Simulation summary

DFT (PBEsol) predicts that WC (space group Cmcm) has a density of electronic states g(E) within roughly 0.2 eV on either side of the Fermi level of 0.423 states/eV per atom and an avg. Fermi velocity v_F of 7.149 10⁵ m/s.
r2SCAN meta-GGA gives Ba2Ag (space group R-3m) an e-ph resistivity at 300 K (I ∥ ab) of 74.06 uOhm cm, a phonon resistivity ρ_ph parallel to c at T = 300 K of 55.08 uOhm cm, a λ_e-ph of 0.463 and an electronic mean free path at T = 300 K of 3.985 nm.
r2SCAN meta-GGA predicts that Mg6CdZnS8 (space group P4/mmm) has a harmonic average of the effective mass of holes over crystal directions of 0.453 m₀.
DFT-LDA gives Cs2PoBrCl5 (space group I4mm) (+1% biaxial strain in the (100) plane) an elastic strain energy of 0.635 meV per atom and an average of the two in-plane principal stresses (tension taken as positive) of 0.334 GPa.